Calculated properties

gaseous O2⁻, doublet, anion of: oxygen by ωB97X-D3(BJ) -> zero-point energy 0.078 eV, vibrational constant ω$_e$ 1257 cm⁻¹
Al$_2$O$_3$ [R-3c, No. 167], α-Al2O3 structure type, tensile axis ∥ [0001], other σ$_{ij}$ = 0 by DFT-r2SCAN (remark: this method missed its lab check; in r2SCAN an instability sets in before the peak) -> tensile σ$_{ideal}$ (first true-stress peak) 67.3 GPa, ratio of theoretical strength to Young's modulus (σ$_{th}$/E) 0.145
the reaction Ti(CH3C(CH2)CH3)Br3* → TiBr3* + CH3C(CH2)CH3* on Al-terminated Al3Ti(110) by harmonic transition-state theory on r2SCAN+rVV10//rev-vdW-DF2 (remark: the same calculation in rev-vdW-DF2 missed its lab check on barriers; may include the slab's own magnetism) -> 200 °C forward rate constant, log10(k/s⁻¹) 8.6, 300 °C forward rate constant, log10(k/s⁻¹) 9.4, 400 °C forward rate constant, log10(k/s⁻¹) 10.0
gas-phase dissociation TaMeCl2 → TaCl2 + CH3 by r2SCAN-D4//ωB97X-D3(BJ) (remark: not checked against measurements; a ground state's spin is unsure) -> bond dissociation energy (BDE) at 0 K 2.92 eV
amorphous In-Ga-Zn oxide (In:Ga:Zn = 1:3:6), O atom (neighbours Ga at 1.87 Å (which has 3 O), Zn at 1.99 Å (4 O), Zn at 2.07 Å (4 O), In at 2.50 Å (6 O); 1.61 Å from the defect) at an O vacancy (charge +1; the missing O was bonded to 2 Ga and 1 Zn; nearest metals Ga at 1.1 Å, Ga at 2.1 Å, Zn at 2.4 Å, Zn at 3.1 Å and Zn at 3.6 Å) by HSE06 on r2SCAN geometries (remark: not checked against measurements; a learned potential made the glass; this form is never the stable one in HSE06) -> ¹⁷O isotropic hfcc -36.0 MHz, principal value of A(¹⁷O) with the smallest magnitude -19.8 MHz, intermediate-magnitude ¹⁷O A-tensor principal component -20.3 MHz, largest-magnitude principal value of the ¹⁷O hyperfine tensor -68.0 MHz
hydroxylated hexagonal La$_2$O$_3$(0001) (10.0 OH/nm²), inhibitor layer of (dimethylamino)trimethylsilane (bound by SiMe3(NMe2) + H* → SiC3H9* + C2H7N), slab cell with a surface area of 1.20 nm² by optB88-vdW//r2SCAN+rVV10 (remark: r2SCAN+rVV10 missed its lab check on layers' densities and losses; the slab has a lower form; this layer may not form) -> incremental reaction energy per molecule from 0 to 0.8 molecules per nm² -1.15 eV, incremental reaction energy per molecule from 0.8 to 1.7 molecules per nm² -1.20 eV, incremental reaction energy per molecule from 1.7 to 2.5 molecules per nm² -1.27 eV, incremental reaction energy per molecule from 2.5 to 3.3 molecules per nm² 0.02 eV
HfO$_2$ doped with 12.5% W (cation-site basis) in the polar orthorhombic Pca2_1 phase, with 6.25% cation vacancies (cation-site basis) as charge compensation, cell and ions relaxed to zero stress, single Hf$_{26}$W$_4$O$_{64}$ SQS cell, single-domain state, 1 along the long axis, 3 along P measured from the fluorite phase by r2SCAN+rVV10 (remark: not checked against measurements) -> elastic constant C$_{11}$ 225 GPa, elastic constant C$_{22}$ 326 GPa, elastic constant C$_{33}$ 331 GPa, elastic constant C$_{23}$ 103 GPa, elastic constant C$_{13}$ 55 GPa, elastic constant C$_{12}$ 95 GPa
the gas-phase protolysis GaF3 + HI → GaF2I + HF by collision theory for hard spheres 5 Å across (remark: not checked against measurements; no saddle was found, and the real rate may be far lower) -> upper bound on log10(k$_∞$/cm³ molecule⁻¹ s⁻¹) at 100 °C -9.6, upper bound on log10(k$_∞$/cm³ molecule⁻¹ s⁻¹) at 200 °C -9.5, upper bound on log10(k$_∞$/cm³ molecule⁻¹ s⁻¹) at 300 °C -9.5, upper bound on log10(k$_∞$/cm³ molecule⁻¹ s⁻¹) at 400 °C -9.4